{"formula": "YTlS2", "sg": "#166", "case": "(0001)-oriented surface", "xc": "r²SCAN+rVV10", "ionization potential (semilocal DFT) [eV]": 4.05, "electron affinity at the semilocal level [eV]": 2.32}
{"formula": "ordered Mg0.5Hg0.5O", "sg": "#194", "case": "(10-10)-oriented surface", "xc": "r²SCAN+rVV10", "ionization potential (semilocal DFT) [eV]": 6.37, "electron affinity at the semilocal level [eV]": 4.06}
{"formula": "tin(IV) dichloride difluoride (SnCl2F2)", "sg": "#139", "case": "(0 0 1)-oriented surface", "xc": "r²SCAN+rVV10", "ionization potential (semilocal DFT) [eV]": 8.46, "electron affinity at the semilocal level [eV]": 5.44}
{"formula": "ordered Sn0.5Ge0.5S", "sg": "#11", "case": "(1 0 0)-oriented surface", "xc": "r²SCAN+rVV10", "ionization potential (semilocal DFT) [eV]": 4.42, "electron affinity at the semilocal level [eV]": 3.49}
{"formula": "SnMgI4", "sg": "#164", "case": "(0001)-oriented surface", "xc": "r²SCAN+rVV10", "ionization potential (semilocal DFT) [eV]": 5.53, "electron affinity at the semilocal level [eV]": 3.23}
{"formula": "ordered Na2Hg0.25Cd0.75Br4", "sg": "#6", "case": "(0 0 1)-oriented surface", "xc": "r²SCAN+rVV10", "ionization potential (semilocal DFT) [eV]": 7.76, "electron affinity at the semilocal level [eV]": 5.46}
{"formula": "CrVO4-type thallic phosphate", "case": "(1 1 2)-oriented surface", "xc": "r²SCAN+rVV10", "ionization potential (semilocal DFT) [eV]": 7.92, "electron affinity at the semilocal level [eV]": 6.46}
{"formula": "InZnIO6", "sg": "#102", "case": "(1 1 0)-oriented surface, against: water", "xc": "r²SCAN+rVV10", "ionization potential (semilocal DFT) [eV]": 8.52, "electron affinity at the semilocal level [eV]": 7.24}